Simulation summary

Task: estimate the HSEsol result for a sheet of GaTe.
Answer: calculated min. direct gap 2.483 eV